First-principles data

We ran DFT (LDA) on GeSiO4 (space group Pc) (+3% biaxial strain in the (001) plane, other dimensions held) and found that its average distance from each atom to its closest neighbor is 1.640 angstrom, its shortest Si–neighbor distance in the first coordination shell is 1.622 angstrom and its distance from silicon to the furthest atom in its first coordination sphere is 1.624 angstrom.